Simulation summary

Crystal; Symmetry; Theory; Remark; Result; measured
S5Sn2Tl2; C2/c; HSE06; -; calculated band gap 2.1 eV; band gap = 1.17 eV
(210) Ge2Y3 surface; P4/mbm; r2SCAN; -; work function 2.7 eV; -
NdB3O6; C2/c; HSE06; 4f levels left out; "calculated least direct gap 7.45 eV; calculated band gap with spin-orbit coupling 7.37 eV"; -
Ca6Pb5; Immm; r2SCAN+rVV10; -; bulk modulus 36 GPa; -
Pt2CuAl; P4/mmm; r2SCAN, from the Fermi surface; -; mean plasma frequency 4.31 eV; -
Cs24Pr8GaSb15O48; P3m1; r2SCAN; 4f moments left out; net magnetic moment 0.0 μB/atom; -
Na2O5Os; P21/c; r2SCAN; -; volume 13 Å³/atom; -
(111) Ba3O6Se surface; C2/m; r2SCAN+rVV10; -; ionization energy 5.3 eV; -